Computed values

## rhombohedral In2Ga5P6Sb in R3m
r2SCANh results
calculated VBM–CBM gap: 0.83 eV

## triclinic CsKBi2O5 in P1
DFT-LDA results
calculated VBM–CBM gap: 1.33 eV